Calculated properties

[HSE06-D3(BJ)//r2SCAN+rVV10] low-cristobalite SiO2(101) carrying 4.9 single (Q³) SiOH groups per 100 Å², reaction In-O-H* + GaMe3 → In-O-GaMe2* + CH4 (next cycle's ligand exchange; following O-H* + InMe3 → O-InMe2* + CH4 and then O-InMe2* + H2O → O-InMe(OH)* + CH4 and then O-InMe(OH)* + H2O → O-In(OH)2* + CH4; the grafted In is bonded to one O and one OH of the surface), slab area 1.63 nm² per cell (remark: the starting surface has a lower form): calculated gap of the thin slab with its surface states (before the step) = 6.17 eV, highest occupied level of the slab (before the step, relative to vacuum) = -8.52 eV, lowest unoccupied level of the slab (before the step, relative to vacuum) = -2.35 eV, calculated gap of the thin slab with its surface states (after the step, with any gaseous product gone) = 4.55 eV, highest occupied level of the slab (after the step, with any gaseous product gone, relative to vacuum) = -6.70 eV, lowest unoccupied level of the slab (after the step, with any gaseous product gone, relative to vacuum) = -2.15 eV